- Tl2(IO3)3 (P-1): r2SCAN bulk modulus 30 GPa
- Sc5SbTe5 (Cm): r2SCAN bulk modulus 52 GPa